Calculated properties

compound, symmetry, system, expt., functional, remark, result
CrRuO5, P-1, -, -, r2SCAN+rVV10, -, largest atomic moment 0.21 μB; magnetisation 0.00 T; lead of parallel spins over the best other order -7 meV per magnetic atom
L10 MnIr, P4/mmm, -, -, r2SCAN, -, energy to give off solid Mn 0.91 eV per Mn atom
Cs4Cd2GaVSe8, "C2, monoclinic", -, -, HSE06, -, calculated band gap 1.95 eV
V2CrMn4Ga, "I4/mmm, tetragonal", -, -, r2SCAN, -, volume 13.8 Å³ per atom
MnWO4(SeO3), P-3, -, -, r2SCAN+U+rVV10, -, largest atomic moment 2.64 μB; magnetisation 0.00 T; lead of parallel spins over the best other order -6 meV per magnetic atom
LiMoO2, "Fd-3m, cubic", -, -, r2SCAN+U, -, shear modulus 35 GPa; Young's modulus 95 GPa
Cu8Cr4Ge7O24, "P2/m, monoclinic", -, -, r2SCAN+U, -, volume 11.7 Å³ per atom
SrTmCuFeO5, "P4mm, tetragonal", -, -, r2SCAN+U, 4f moments left out, largest atomic moment 3.72 μB; magnetisation 0.00 T; lead of parallel spins over the best other order -128 meV per magnetic atom
LuTaRu4Sn2(01-18), "R-3m, rhombohedral", -, -, r2SCAN, -, surface energy 2.05 J/m²
ordered Cs0.25Na1.75S5, "Pm, monoclinic", -, -, HSE06, -, calculated least direct gap 2.80 eV; calculated band gap with spin-orbit coupling 2.78 eV; density 2.18 g/cm³; energy above competing phases 24 meV/atom
MgFeGa, "Cmcm, orthorhombic", -, -, r2SCAN, -, net moment 0.00 μB per atom
B2S, "I4_1/amd, tetragonal", -, -, r2SCAN, -, energy of formation -0.19 eV per atom
CoNi2Cu, "Fm-3m, cubic", -, -, r2SCAN, -, net moment 0.78 μB per atom
InTa3N6, "C2/m, monoclinic", -, -, "PET-MAD, harmonic, on a structure that the potential relaxed and DFT didn't", -, "lowest optical phonon at Γ (negative if imaginary) by a learned potential 19 cm⁻¹; highest phonon at Γ without the LO shift by a learned potential 912 cm⁻¹; lowest phonon among the waves that double the cell (negative if imaginary) by a learned potential 9 cm⁻¹; most imaginary phonon (negative, or 0 if there is none) by a learned potential 0 cm⁻¹; top of the phonon spectrum by a learned potential 966 cm⁻¹; mean phonon frequency by a learned potential 380 cm⁻¹"
Ti3Ni5B2, "P4/mbm, tetragonal", -, -, r2SCAN, -, density 6.91 g/cm³; energy above competing phases 196 meV/atom; cohesive energy 5.43 eV/atom; states at Fermi level 0.86 per eV per atom
WReCo2B2, "Pmn2_1, orthorhombic", -, -, r2SCAN, -, energy of formation -0.31 eV per atom
BaZr4Si2, Pbcm, -, -, r2SCAN, the magnetic order is undecided, net moment 0.07 μB per atom
NaLiB4O7, Fdd2, -, "density = 2.563 g/cm³ (calculated from X-ray cell, X-ray diffraction)", r2SCAN, -, density 2.57 g/cm³; energy above competing phases -10 meV/atom; cohesive energy 6.21 eV/atom
ZrAu2AsP, "P4/nmm, tetragonal", -, -, r2SCAN+rVV10, -, energy of formation -0.51 eV per atom
Co4B6O13, I-43m, element: Co, -, PBEsol+U+V (U and V by linear response), -, band gap by PBEsol+U+V 3.96 eV
Ba2(VO)3(PF6)F12, "R32, rhombohedral", start: r²SCAN, -, GW (G0W0@r2SCAN), -, calculated band gap 8.78 eV
Hf6FeSb2, "P-62m, hexagonal", -, -, r2SCAN, -, largest atomic moment 1.61 μB; magnetisation 0.00 T; size of the spin polarisation at Fermi level 0.00 %; lead of parallel spins over the best other order -4 meV per magnetic atom
magnesium tetraborate, "Cc, monoclinic", -, -, r2SCAN+rVV10, -, density 2.67 g/cm³; cohesive energy 6.58 eV/atom
Sc2MoO5, "P1, triclinic", -, -, r2SCAN, -, energy of formation -3.11 eV per atom
ZrF4, C2/m, no spin, "ZrF4 (C2/c): cohesive energy = 5.85 eV per atom (heats of formation); ZrF4 (monoclinic, C2/c): density = 4.6 g/cm³ (single crystal)", r2SCAN+rVV10, -, density 4.84 g/cm³; cohesive energy 5.92 eV/atom
Cu2RhO2F, "P-1, triclinic", -, -, r2SCAN, -, calculated band gap 0.00 eV
Cu2ZrRuO6, "C2/m, monoclinic", -, -, r2SCAN, -, density 5.60 g/cm³; energy above competing phases 315 meV/atom; cohesive energy 5.16 eV/atom; states at Fermi level 0.43 per eV per atom
Y2Co(SO4)2(TeO3)2, "P-1, triclinic", -, -, r2SCAN+U, -, shear modulus 29 GPa; Young's modulus 73 GPa
Cs3Ba2Mg3I13, "P6_3/m, hexagonal", -, -, HSE06, -, calculated least direct gap 4.74 eV
Ta9Ir2Cu(01-12), "P-3c1, trigonal", -, -, r2SCAN, -, surface energy 3.10 J/m²
Ba4ZrIr2O12, "R-3m, rhombohedral", -, -, r2SCAN, -, energy of formation -2.37 eV per atom
La3MnN5(112), "I4/mcm, tetragonal", -, -, r2SCAN, -, surface energy 1.22 J/m²